First-principles data

1. BaCoS<sub>2</sub>O<sub>8</sub> (C2/m, No. 12), neutral interstitial cobalt, 36 atoms per supercell: GGA-PBEsol total spin magnetic moment of the cell 10 Bohr magnetons, largest atomic spin magnetic moment 2.280 Bohr magnetons